Calculated properties

Compound  Symmetry  Method  Remark  Weighted surface energy of the Wulff shape [J/m²]  Percentage of total facet area from the dominant form in the equilibrium morphology [%]  Equilibrium crystal shape (ECS) flatness  ΔE$_{f}$ (5 nm particle) [eV/atom]
Cs1 Li2 O4 Ti1 Tl1  Ima2  r2SCAN+rVV10  with most of the surface rearranged  0.35  43  1.6  -2.192